First-principles data

compound & case & functional & remark & result \\
\hline
gaseous PHF2 & name: difluorophosphine & G0W0@ωB97X-D3(BJ)//ωB97X-D3(BJ) & - & binding energy of occupied level 7 (counted from the highest, with levels of like energy grouped) 18.6 eV \\
gaseous Ta(NtBu)(NEtMe)2 & name: (tert-butylimido)bis(ethylmethylamido)tantalum & G0W0@ωB97X-D3(BJ)//ωB97X-D3(BJ) & not checked against measurements & binding energy of occupied level 7 (counted from the highest, with levels of like energy grouped) 11.6 eV; binding energy of occupied level 8 (counted from the highest, with levels of like energy grouped) 11.8 eV; binding energy of occupied level 9 (counted from the highest, with levels of like energy grouped) 12.5 eV; binding energy of occupied level 10 (counted from the highest, with levels of like energy grouped) 12.7 eV; binding energy of occupied level 11 (counted from the highest, with levels of like energy grouped) 12.7 eV; binding energy of occupied level 12 (counted from the highest, with levels of like energy grouped) 13.2 eV \\
gaseous TeCl & name: tellurium monochloride & G0W0@ωB97X-D3(BJ)//ωB97X-D3(BJ) & not checked against measurements & binding energy of occupied level 7 (counted from the highest, with levels of like energy grouped) 13.3 eV; binding energy of occupied level 8 (counted from the highest, with levels of like energy grouped) 19.0 eV; binding energy of occupied level 9 (counted from the highest, with levels of like energy grouped) 19.9 eV; binding energy of occupied level 10 (counted from the highest, with levels of like energy grouped) 25.6 eV \\
gaseous VF & name: vanadium monofluoride & G0W0@ωB97X-D3(BJ)//ωB97X-D3(BJ) & not checked against measurements & binding energy of occupied level 7 (counted from the highest, with levels of like energy grouped) 34.3 eV \\
gaseous NiBr2 & name: nickel dibromide & G0W0@ωB97X-D3(BJ)//ωB97X-D3(BJ) & not checked against measurements & binding energy of occupied level 7 (counted from the highest, with levels of like energy grouped) 12.4 eV; binding energy of occupied level 8 (counted from the highest, with levels of like energy grouped) 13.2 eV; binding energy of occupied level 9 (counted from the highest, with levels of like energy grouped) 14.5 eV; binding energy of occupied level 10 (counted from the highest, with levels of like energy grouped) 14.5 eV; binding energy of occupied level 11 (counted from the highest, with levels of like energy grouped) 15.5 eV; binding energy of occupied level 12 (counted from the highest, with levels of like energy grouped) 15.7 eV \\
gaseous BF2I & name: difluoroiodoborane & G0W0@ωB97X-D3(BJ)//ωB97X-D3(BJ) & not checked against measurements & binding energy of occupied level 7 (counted from the highest, with levels of like energy grouped) 20.6 eV; binding energy of occupied level 8 (counted from the highest, with levels of like energy grouped) 22.3 eV; binding energy of occupied level 9 (counted from the highest, with levels of like energy grouped) 38.5 eV; binding energy of occupied level 10 (counted from the highest, with levels of like energy grouped) 39.3 eV \\
gaseous TaHCl2 & name: dichlorohydridotantalum & G0W0@ωB97X-D3(BJ)//ωB97X-D3(BJ) & not checked against measurements & binding energy of occupied level 7 (counted from the highest, with levels of like energy grouped) 13.3 eV; binding energy of occupied level 8 (counted from the highest, with levels of like energy grouped) 14.5 eV; binding energy of occupied level 9 (counted from the highest, with levels of like energy grouped) 25.1 eV \\
gaseous C2F5Cl & name: chloropentafluoroethane & G0W0@ωB97X-D3(BJ)//ωB97X-D3(BJ) & - & binding energy of occupied level 7 (counted from the highest, with levels of like energy grouped) 17.8 eV; binding energy of occupied level 8 (counted from the highest, with levels of like energy grouped) 19.4 eV \\
gaseous Nb(OEt)5 & name: pentaethoxoniobium & G0W0@ωB97X-D3(BJ)//ωB97X-D3(BJ) & not checked against measurements & binding energy of occupied level 7 (counted from the highest, with levels of like energy grouped) 11.4 eV; binding energy of occupied level 8 (counted from the highest, with levels of like energy grouped) 13.0 eV; binding energy of occupied level 9 (counted from the highest, with levels of like energy grouped) 13.3 eV; binding energy of occupied level 10 (counted from the highest, with levels of like energy grouped) 13.5 eV; binding energy of occupied level 11 (counted from the highest, with levels of like energy grouped) 14.0 eV; binding energy of occupied level 12 (counted from the highest, with levels of like energy grouped) 14.3 eV \\